First-principles data

| Crystal | Case | Method | Remark | Result |
|---|---|---|---|---|
| a-In–Ga–Zn–O with cation ratio In:Ga:Zn = 1:1:4 | O atom (bonded to 1 In and 3 Zn; 3.43 Å from the defect) at an O vacancy holding one H (charge -1; as H on metal; the missing O was bonded to 1 Ga and 2 Zn; nearest metals Ga at 1.6 Å, Zn at 1.7 Å, Zn at 2.3 Å, Zn at 3.1 Å and Zn at 3.2 Å) | LAK on r²SCAN geometries | such values missed their lab check; a learned potential made the glass; metals trap two of the electrons, and in HSE06 such forms are almost never as stable as charge +1 | quadrupole coupling C_Q of ¹⁷O 3.44 MHz |
| Ga2O3 with an amorphous structure | O atom (bonded to 3 Ga; 3.82 Å from the defect) at an O vacancy (charge 0; the missing O was bonded to 3 Ga; nearest metals Ga at 1.6 Å, Ga at 1.6 Å, Ga at 2.7 Å, Ga at 3.1 Å and Ga at 3.6 Å) | HSE06 on r²SCAN geometries | such values missed their lab check; a learned potential made the glass | quadrupole coupling C_Q of ¹⁷O 6.61 MHz |
| amorphous In-Ga-Zn oxide (In:Ga:Zn = 1:1:2) | O atom (bonded to 1 Ga and 2 Zn; 1.60 Å from the defect) at interstitial H (charge +1; as a hydroxyl; nearest metals Ga at 2.5 Å, In at 2.7 Å, Zn at 2.7 Å, Zn at 2.7 Å and Zn at 2.9 Å) | HSE06 on r²SCAN geometries | such values missed their lab check; a learned potential made the glass | quadrupole coupling C_Q of ¹⁷O -2.70 MHz |
| In2O3 with an amorphous structure | O atom (neighbours In at 2.06 Å (which has 4 O), In at 2.09 Å (5 O), In at 2.10 Å (6 O); 2.94 Å from the defect) at an O vacancy with one H 2.6 Å away (charge -1; as H on metal; the missing O was bonded to 4 In; the metals nearest to the vacant site are In at 1.8 Å, In at 2.1 Å, In at 2.3 Å, In at 3.0 Å and In at 3.9 Å) | r2SCAN meta-GGA | such values missed their lab check; a learned potential made the glass; it may ionize in a larger cell; metals trap two of the electrons, and in HSE06 such forms are almost never as stable as charge +1; the sign means little, as η is near 1 | quadrupole coupling C_Q of ¹⁷O 4.48 MHz; field-gradient asymmetry η 0.98 |
| a-InZnO (In:Zn = 5:1) | O atom (bonded to 3 In and 1 Zn at 2.11 to 2.39 Å), defect-free, melt-quenched sample 5 | r2SCAN meta-GGA | such values missed their lab check; a learned potential made the glass | quadrupole coupling C_Q of ¹⁷O -2.88 MHz; field-gradient asymmetry η 0.77 |
| a-InGaO (In:Ga = 2:1) | O atom (bonded to 3 In and 1 Ga; 2.69 Å from the defect) at an O vacancy holding one H (charge -1; as H on metal; the missing O was bonded to 2 In and 1 Ga; nearest metals Ga at 1.8 Å, In at 2.0 Å, In at 2.4 Å, In at 3.4 Å and In at 3.5 Å) | HSE06 on r²SCAN geometries | such values missed their lab check; a learned potential made the glass; it may ionize in a larger cell; metals trap two of the electrons, and in HSE06 such forms are almost never as stable as charge +1; includes a lasting rearrangement of the glass | quadrupole coupling C_Q of ¹⁷O 2.32 MHz |
| a-In–Ga–Zn–O with cation ratio In:Ga:Zn = 3:1:1 | O atom (bonded to 3 In and 1 Zn; 2.57 Å from the defect) at an O vacancy holding one H (charge -1; as H on metal; the missing O was bonded to 2 In and 2 Zn; nearest metals Zn at 1.8 Å, Zn at 1.9 Å, In at 2.1 Å, In at 2.6 Å and Zn at 3.7 Å) | LAK on r²SCAN geometries | such values missed their lab check; a learned potential made the glass; it may ionize in a larger cell; metals trap two of the electrons, and in HSE06 such forms are almost never as stable as charge +1 | quadrupole coupling C_Q of ¹⁷O 1.90 MHz |
| a-GaZnO (Ga:Zn = 2:1) | O atom (bonded to 2 Ga and 2 Zn; 2.66 Å from the defect) at an O vacancy (charge +2; the missing O was bonded to 2 Ga and 2 Zn; nearest metals Ga at 2.1 Å, Ga at 2.3 Å, Zn at 2.4 Å, Zn at 2.7 Å and Ga at 3.6 Å) | HSE06 on r²SCAN geometries | such values missed their lab check; a learned potential made the glass | quadrupole coupling C_Q of ¹⁷O -4.12 MHz |
| a-In–Ga–Zn–O with cation ratio In:Ga:Zn = 4:1:1 | O atom (bonded to 2 In, 1 Ga and 1 Zn at 1.97 to 2.26 Å), defect-free, melt-quenched sample 7 | r2SCAN meta-GGA | such values missed their lab check; a learned potential made the glass | quadrupole coupling C_Q of ¹⁷O 2.98 MHz; field-gradient asymmetry η 0.46 |
| a-In–Ga–Zn–O with cation ratio In:Ga:Zn = 2:3:1 | O atom (bonded to 1 In and 2 Ga; 3.60 Å from the defect) at an O vacancy (charge 0; the missing O was bonded to 1 In and 2 Ga; nearest metals Ga at 1.6 Å, Ga at 1.6 Å, In at 2.3 Å, Ga at 3.5 Å and Ga at 3.8 Å) | LAK on r²SCAN geometries | such values missed their lab check; a learned potential made the glass | quadrupole coupling C_Q of ¹⁷O 3.90 MHz |
| a-In–Ga–Zn–O with cation ratio In:Ga:Zn = 5:1:6 | O atom (bonded to 1 In and 2 Zn at 1.94 to 2.15 Å), defect-free, melt-quenched sample 7 | r2SCAN meta-GGA | such values missed their lab check; a learned potential made the glass | quadrupole coupling C_Q of ¹⁷O -3.35 MHz; field-gradient asymmetry η 0.64 |
| a-In–Ga–Zn–O with cation ratio In:Ga:Zn = 1:3:6 | O atom (bonded to 2 Ga and 1 Zn at 1.83 to 2.07 Å), defect-free, melt-quenched sample 6 | r2SCAN meta-GGA | such values missed their lab check; a learned potential made the glass | quadrupole coupling C_Q of ¹⁷O 5.83 MHz; field-gradient asymmetry η 0.32 |
| InGaZnO4 with an amorphous structure | O atom (bonded to 1 In, 1 Ga and 1 Zn; 2.66 Å from the defect) at an O vacancy (charge +2; the missing O was bonded to 1 In and 2 Zn; nearest metals Zn at 2.0 Å, In at 2.2 Å, Zn at 2.4 Å, Ga at 2.7 Å and Ga at 2.7 Å) | HSE06 on r²SCAN geometries | such values missed their lab check; a learned potential made the glass | quadrupole coupling C_Q of ¹⁷O 5.98 MHz |
| a-InZnO (In:Zn = 2:1) | O atom (bonded to 2 In and 2 Zn at 1.94 to 2.23 Å), defect-free, melt-quenched sample 4 | HSE06 on r²SCAN geometries | such values missed their lab check; a learned potential made the glass; the sign means little, as η is near 1 | quadrupole coupling C_Q of ¹⁷O 3.16 MHz |
| a-In–Ga–Zn–O with cation ratio In:Ga:Zn = 1:2:1 | O atom (bonded to 1 In and 2 Ga at 1.80 to 2.35 Å), defect-free, melt-quenched sample 5 | HSE06 on r²SCAN geometries | such values missed their lab check; a learned potential made the glass | quadrupole coupling C_Q of ¹⁷O 5.99 MHz |
| a-InZnO (In:Zn = 1:2) | O atom (neighbours Zn at 1.87 Å (which has 3 O), Zn at 1.99 Å (4 O), Zn at 2.00 Å (4 O), Zn at 2.03 Å (4 O); 2.8 Å from the defect) at an O vacancy (charge +2; the missing O was bonded to 1 In and 3 Zn; nearest metals Zn at 1.6 Å, Zn at 2.2 Å, Zn at 2.2 Å, In at 3.2 Å and In at 3.3 Å) | HSE06 on r²SCAN geometries | such values missed their lab check; a learned potential made the glass; includes a lasting rearrangement of the glass | quadrupole coupling C_Q of ¹⁷O 2.31 MHz; field-gradient asymmetry η 0.19 |
| a-GaZnO (Ga:Zn = 1:1) | O atom (bonded to 3 Ga and 1 Zn; 3.37 Å from the defect) at an O vacancy holding one H (charge +1; as H on metal; the missing O was bonded to 2 Ga and 2 Zn; nearest metals Ga at 1.8 Å, Ga at 2.1 Å, Zn at 2.4 Å, Zn at 2.4 Å and Zn at 3.5 Å) | HSE06 on r²SCAN geometries | such values missed their lab check; a learned potential made the glass | quadrupole coupling C_Q of ¹⁷O 3.14 MHz |
| a-InGaO (In:Ga = 1:1) | O atom (bonded to 1 In and 2 Ga at 1.81 to 2.27 Å), defect-free, melt-quenched sample 7 | r2SCAN meta-GGA | such values missed their lab check; a learned potential made the glass | quadrupole coupling C_Q of ¹⁷O 3.85 MHz; field-gradient asymmetry η 0.28 |
| a-In–Ga–Zn–O with cation ratio In:Ga:Zn = 2:1:3 | O atom (bonded to 2 In and 1 Zn at 1.88 to 2.09 Å), defect-free, melt-quenched sample 7 | HSE06 on r²SCAN geometries | such values missed their lab check; a learned potential made the glass | quadrupole coupling C_Q of ¹⁷O 4.59 MHz |
| a-GaZnO (Ga:Zn = 5:1) | O atom (bonded to 3 Ga; 3.36 Å from the defect) at an O vacancy (charge +2; the missing O was bonded to 3 Ga; nearest metals Ga at 2.6 Å, Ga at 2.7 Å, Ga at 2.8 Å, Ga at 3.0 Å and Ga at 3.4 Å) | HSE06 on r²SCAN geometries | such values missed their lab check; a learned potential made the glass | quadrupole coupling C_Q of ¹⁷O 5.24 MHz |
| a-In–Ga–Zn–O with cation ratio In:Ga:Zn = 2:1:2 | O atom (bonded to 2 In, 1 Ga and 1 Zn; to 1 In, 1 Ga and 2 Zn without the defect; 2.23 Å from the defect) at an O vacancy with one H 3.2 Å away (charge -1; as H on metal; the missing O was bonded to 1 In, 1 Ga and 2 Zn; the metals nearest to the vacant site are Ga at 1.5 Å, In at 1.9 Å, Zn at 2.2 Å, In at 3.0 Å and In at 3.6 Å) | r2SCAN meta-GGA | such values missed their lab check; a learned potential made the glass; metals trap two of the electrons, and in HSE06 such forms are almost never as stable as charge +1 | quadrupole coupling C_Q of ¹⁷O 2.41 MHz; field-gradient asymmetry η 0.56 |
| a-InGaO (In:Ga = 3:1) | O atom (bonded to 4 In; 3.39 Å from the defect) at an O vacancy holding two H (charge +2; as one H on metal and a hydroxyl; the missing O was bonded to 3 In and 1 Ga; nearest metals In at 2.1 Å, Ga at 2.2 Å, In at 2.2 Å, In at 2.5 Å and In at 3.4 Å) | r2SCAN meta-GGA | such values missed their lab check; a learned potential made the glass | quadrupole coupling C_Q of ¹⁷O -2.25 MHz; field-gradient asymmetry η 0.64 |
| a-InGaO (In:Ga = 1:2) | O atom (bonded to 1 In and 2 Ga at 1.79 to 2.10 Å), defect-free, melt-quenched sample 6 | HSE06 on r²SCAN geometries | such values missed their lab check; a learned potential made the glass; the sign means little, as η is near 1 | quadrupole coupling C_Q of ¹⁷O 4.79 MHz |
| amorphous In-Ga-Zn oxide (In:Ga:Zn = 10:1:1) | O atom (bonded to 3 In and 1 Zn; 3.52 Å from the defect) at an O vacancy with one H 2.6 Å away (charge -1; as H on metal; the missing O was bonded to 3 In; the metals nearest to the vacant site are In at 1.9 Å, In at 2.2 Å, In at 2.3 Å, In at 2.9 Å and Zn at 3.2 Å) | r2SCAN meta-GGA | such values missed their lab check; a learned potential made the glass; it may ionize in a larger cell; metals trap two of the electrons, and in HSE06 such forms are almost never as stable as charge +1 | quadrupole coupling C_Q of ¹⁷O -2.57 MHz; field-gradient asymmetry η 0.69 |
| amorphous In-Zn oxide (In:Zn = 1:5) | O atom (bonded to 1 In and 3 Zn; 3.73 Å from the defect) at an O vacancy (charge +2; the missing O was bonded to 2 In and 2 Zn; nearest metals In at 2.2 Å, Zn at 2.2 Å, In at 2.4 Å, Zn at 2.5 Å and Zn at 3.2 Å) | r2SCAN meta-GGA | such values missed their lab check; a learned potential made the glass; the structure isn't a minimum in HSE06 | quadrupole coupling C_Q of ¹⁷O 1.88 MHz; field-gradient asymmetry η 0.37 |
| a-In–Ga–Zn–O with cation ratio In:Ga:Zn = 3:2:1 | O atom (bonded to 4 In; 3.78 Å from the defect) at an O vacancy holding one H (charge -1; as H on metal; the missing O was bonded to 1 In, 1 Ga and 1 Zn; nearest metals In at 1.7 Å, Ga at 1.8 Å, Ga at 2.7 Å, Ga at 3.1 Å and In at 3.7 Å) | LAK on r²SCAN geometries | such values missed their lab check; a learned potential made the glass; metals trap two of the electrons, and in HSE06 such forms are almost never as stable as charge +1; includes a lasting rearrangement of the glass; the sign means little, as η is near 1 | quadrupole coupling C_Q of ¹⁷O -2.58 MHz |
| a-InGaO (In:Ga = 1:5) | O atom (bonded to 1 In and 2 Ga; 3.33 Å from the defect) at an O vacancy (charge 0; the missing O was bonded to 1 In and 2 Ga; nearest metals Ga at 1.4 Å, In at 1.7 Å, Ga at 2.6 Å, Ga at 3.5 Å and Ga at 3.5 Å) | LAK on r²SCAN geometries | such values missed their lab check; a learned potential made the glass; includes a lasting rearrangement of the glass | quadrupole coupling C_Q of ¹⁷O 5.55 MHz |
| a-In–Ga–Zn–O with cation ratio In:Ga:Zn = 3:1:2 | O atom (bonded to 2 In and 1 Ga; 3.32 Å from the defect) at an O vacancy (charge 0; the missing O was bonded to 1 In and 2 Zn; nearest metals Zn at 1.7 Å, Zn at 1.8 Å, In at 1.8 Å, In at 3.2 Å and Ga at 3.5 Å) | LAK on r²SCAN geometries | such values missed their lab check; a learned potential made the glass | quadrupole coupling C_Q of ¹⁷O 4.33 MHz |
| a-In–Ga–Zn–O with cation ratio In:Ga:Zn = 1:4:1 | O atom (bonded to 2 In and 1 Ga at 1.84 to 2.27 Å), defect-free, melt-quenched sample 5 | HSE06 on r²SCAN geometries | such values missed their lab check; a learned potential made the glass | quadrupole coupling C_Q of ¹⁷O 5.92 MHz |
| amorphous Ga-Zn oxide (Ga:Zn = 1:2) | O atom (bonded to 4 Zn; 2.60 Å from the defect) at an O vacancy (charge +2; the missing O was bonded to 1 Ga and 2 Zn; nearest metals Zn at 1.9 Å, Ga at 2.2 Å, Zn at 2.6 Å, Ga at 3.2 Å and Ga at 3.9 Å) | HSE06 on r²SCAN geometries | such values missed their lab check; a learned potential made the glass; includes a lasting rearrangement of the glass | quadrupole coupling C_Q of ¹⁷O 5.21 MHz |
| a-GaZnO (Ga:Zn = 1:5) | O atom (bonded to 1 Ga and 3 Zn at 1.90 to 2.12 Å), defect-free, melt-quenched sample 5 | HSE06 on r²SCAN geometries | such values missed their lab check; a learned potential made the glass | quadrupole coupling C_Q of ¹⁷O 3.52 MHz |